Nb at a Σ17(530)[001] STGB of bcc Mo, Mo-site substitution, d = 3.6 Å from the GB plane, GB area per solute 0.87 nm²
functional: DFT (r2SCAN)
remark: this method missed its lab check
solute segregation energy, referenced to a substitutional site in bulk Mo (negative values favour segregation): 0.12 eV